- SiO2 (space group P1, triclinic): non-SCC DFTB (tight binding) total energy with respect to the C2 structure 0.00 meV/atom